First-principles data

r2SCAN gives a neutral Ta vacancy in Zr3Ta2C5 (R-3m) (Ta-rich) (remark: ends as Zr on Ta's site beside a vacancy of Zr) a ΔM_tot of 0.0 Bohr magnetons.